crystal & space group & system & functional & remark & calculated band gap Eg [eV] & lab value \\
\hline
Ba2GeSe4 & Ama2 & -2.4% equibiaxial strain in (001), other strain components zero & HISS & - & 3.0 & - \\
CaCu2Se4Si & I-42m & - & HSE06 & - & 2.3 & - \\
HfNiAl5 & P4/mmm & - & HISS & - & 0.0 & - \\
AlInN4Sc2 & C2/m & - & evGW0@r2SCAN & - & 2.9 & - \\
kesterite Cu2S4SnZn & - & under biaxial strain of -1.2% in the (001) plane & PBEsol & - & 0.2 & - \\
Ge2STe3 & Cm & +1.6% biaxial strain in the (001) plane & PBEsol+D3 & doubtful: the gap is so narrow that the bands may be crossed or inverted & 0.1 & - \\
HfZr2 & P6/mmm & under biaxial strain of -1.5% in the (0001) plane & HSE06 & - & 0.0 & unstrained HfZr2 (phase not stated): band gap 0 eV (a metal, no gap) \\
Hg3Se4Zn & R3m & - & vdW-DF3-opt2 & - & 0.0 & - \\
rhombohedral CNi3 & - & under biaxial strain of -1.2% in the (0001) plane & r2SCAN & - & 0.0 & - \\
BaCaS4Sr2 & P2/m & - & DD-r2SCANH & - & 4.1 & - \\
AlIn3N5Sc & R3m & uniaxial ε_[1-100] = +3%, ε⊥ = 0 & r2SCAN+D3(BJ) & - & 0.7 & - \\
AsGaS4 & I-4 & - & r2SCAN0 & - & 3.8 & - \\
CsH2N & Cm & under biaxial strain of -1% in the (100) plane & DD-PBE0 & - & 4.9 & - \\
Sc6CuAuIn4 & I4/mmm & - & HSE12 & - & 0.0 & - \\
C2SiTi & R3m & - & r2SCANh & - & 2.1 & - \\
BaCaZnTe3 & Cmcm & - & DD-PBE0 & - & 2.3 & - \\
AsBi2In4P & I-4 & under biaxial strain of +1.5% in the (001) plane & sX-LDA & - & 0.0 & - \\
Be2SeTe & I-42d & under biaxial strain of +0.75% in the (100) plane & HSE06 & - & 2.9 & - \\
Ba2PbSe4Sr & P2/m & under biaxial strain of +1.5% in the (001) plane & B3PW91 & - & 3.3 & - \\
Bi2CaO3S & Cm & - & DD-r2SCANH & - & 3.4 & - \\
Ru4GeSi3 & R3 & at 2 GPa & HSE06 & - & 0.7 & - \\
Hf2S2Se4Zr & C2 & - & rev-vdW-DF2 & - & 0.5 & - \\
Ge2InO7Sc & C2 & - & HSE06 & - & 4.8 & - \\
Ag3Au2Zn & P4/mmm & lattice parameters set to Mg3Au2Zn values & v2-sregTM & - & 0.0 & - \\